Hf2Te5 [Pmma]
functional: r²SCAN+rVV10
formation energy: -0.74 eV/atom

ZrRh2Pt [P4/mmm]
functional: r2SCAN meta-GGA
formation energy: -0.91 eV/atom

Cs2InBi [Ibca]
functional: r2SCAN meta-GGA
formation energy: -0.42 eV/atom

InO$_{3}$V [I2$_{1}$2$_{1}$2$_{1}$, no. 24]
functional: r²SCAN+U
formation energy: -2.20 eV/atom

GaNbO$_{6}$Ru [P$\bar{1}$, no. 2]
functional: r2SCAN meta-GGA
formation energy: -2.07 eV/atom

apatite-type strontium vanadate fluoride
functional: HSE06 hybrid DFT
formation energy: -3.07 eV/atom

Ag$_{2}$O$_{5}$S$_{2}$ [C2, no. 5]
functional: r²SCAN+rVV10
formation energy: -0.93 eV/atom

Sb$_{5}$Sn$_{3}$Ti [Pmmm, no. 47]
functional: r²SCAN+rVV10
formation energy: -0.08 eV/atom

La$_{5}$LiMo$_{2}$O$_{18}$SrTc$_{3}$ [P1, no. 1]
functional: HSE06 hybrid DFT
formation energy: -2.63 eV/atom

Cu$_{2}$Sb (dicopper antimonide) [R3m, no. 160], NSP calculation
functional: r²SCAN+rVV10
formation energy: 0.04 eV/atom
lab value: Cu2Sb (P4/nmm): formation enthalpy -12.6 kJ/mol (298 K)

BiILi$_{2}$O$_{5}$ [Pnnm, no. 58]
functional: r2SCAN meta-GGA
formation energy: -1.25 eV/atom

P$_{2}$RhW$_{3}$ [I$\bar{4}$m2, no. 119]
functional: r²SCAN+rVV10
formation energy: -0.39 eV/atom

HfN$_{3}$NiY [Fddd, no. 70]
functional: r2SCAN meta-GGA
formation energy: -1.35 eV/atom

Cu5O4 [Cmmm]
functional: r²SCAN+U
formation energy: -0.68 eV/atom

Rh2PdPtIn2Sb2 [Pm]
functional: r²SCAN+rVV10
formation energy: -0.50 eV/atom

NaF (sodium fluoride) [F$\bar{4}$3m, no. 216]
functional: r2SCAN meta-GGA
formation energy: -2.81 eV/atom
lab value: NaF (villiaumite, Fm-3m): formation enthalpy -576.6 kJ/mol